According to r2SCAN+D4, Cl₆NS₂Sb in Immm, orthorhombic has a ΔH_f of -0.52 eV per atom. According to r2SCAN meta-GGA, Co₁₅Cu₂Lu₂ in R-3m, rhombohedral has a ΔH_f of -0.06 eV per atom. At the r2SCAN+U level, MnO₅PZn in C2/c, monoclinic shows a ΔH_f of -2.19 eV per atom. At the r2SCAN+D4 level, (SF2)(SO2F2) in Cmm2 shows a ΔH_f of -1.45 eV per atom. According to r2SCAN meta-GGA, GdGeRh₂Si in P4/nmm, tetragonal has a ΔH_f of -1.06 eV per atom. At the r2SCAN meta-GGA level, BaMg3TiN4 in Cm shows a ΔH_f of -1.20 eV per atom. At the r2SCAN meta-GGA level, Co₂GdP₂ in I4/mmm, tetragonal shows a ΔH_f of -1.01 eV per atom. At the r2SCAN+U level, AsFeMnO₆ in P-42₁m, tetragonal shows a ΔH_f of -1.61 eV per atom. According to r2SCAN meta-GGA, BeNa₂S₄Sn in I-4, tetragonal has a ΔH_f of -1.04 eV per atom. At the HSE06+D3 level, CuHgSCl in Pmma shows a ΔH_f of -0.48 eV per atom. According to DFT (PBE), AsO₄Tl₃ in P6₃mc, hexagonal has a ΔH_f of -1.04 eV per atom. At the r2SCAN meta-GGA level, As₂O₃ in Pnn2, orthorhombic shows a ΔH_f of -1.08 eV per atom. In the lab, As2O3 (phase not stated) shows a formation enthalpy of -157 kcal/mol (298 K).